Calculated properties

According to r2SCAN+D4, rhombohedral Mo5P4Te2 in R3m has a volume per atom of 17.1 A^3/atom. At the r2SCAN+U level, rhombohedral Ba3Ni2O6 in R-3c shows a volume per atom of 14.5 A^3/atom.